Calculated properties

formula; symmetry; system; functional; remark; result
NaSb(PO4)2; C2/m; -; DD-r²SCANH with spin-orbit coupling; -; calculated E_g 6.80 eV
tetragonal CuAl5; P4/mmm, #123; (103)-oriented surface; r²SCAN+rVV10; -; E_vac − E_F 4.21 eV
tetragonal Ti4ZnGa11; P4mm, #99; -; r²SCAN; −2.11 eV on another face; r²SCAN adsorption energy of S -1.80 eV
orthorhombic BaMgTe2O7; Ama2, #40; -; HSE06+D3; -; magnetic moment per atom 0.00 Bohr magnetons per atom
cubic Sc32NiSb31; Im-3m, #229; -; r²SCAN; -; volume 23.5 Å³ per atom
Sb3Se2; C2/m; -; r²SCAN+D4; -; formation energy from the elements -0.18 eV per atom
stannite-type Cu2CdSiTe4; -; (001)-oriented surface; r²SCAN+rVV10; -; IP 4.81 eV
trigonal Ni15CuSi24; P3m1, #156; -; r²SCAN; -; "density ρ 5.21 g cm⁻³; ΔE vs. competing phases 27 meV atom⁻¹; atomisation energy per atom 5.00 eV per atom; electronic density of states at the Fermi level N(E_F) 0.25 per eV per atom"
hexagonal V36Rh17PdC18; P-6m2, #187; -; r²SCAN; -; magnetic moment per atom 0.00 Bohr magnetons per atom
trigonal TiTeSe; P3m1, #156; -; optB86b-vdW; -; magnetic moment per atom 0.00 Bohr magnetons per atom
Ti4NiSi4; Pnma; -; r²SCAN; -; magnetic moment per atom 0.00 Bohr magnetons per atom
cubic antiperovskite Mn3InN; -; element: N; r²SCAN, initial state alone; -; "average nitrogen 1s XPS binding energy (initial-state estimate) 397.57 eV; maximum N 1s BE difference between sites (initial-state estimate) 0.00 eV"
triclinic KOs2O6; P-1, #2; (101)-oriented surface; r²SCAN+rVV10; -; E_vac − E_F 4.51 eV
tetragonal LaAsOS2; P4/nmm, #129; -; rev-vdW-DF2; -; formation energy from the elements -1.69 eV per atom
rhombohedral CdAlSbTe; R3m, #160; -; HSE06 with spin-orbit coupling where it matters, at 300 K; -; valence-band DOS effective mass m_d* from HSE06 0.35 m₀
orthorhombic MoPt3Si4; Pnma, #62; (210)-oriented surface; GGA-PBEsol; -; specific surface energy 2.01 J m⁻²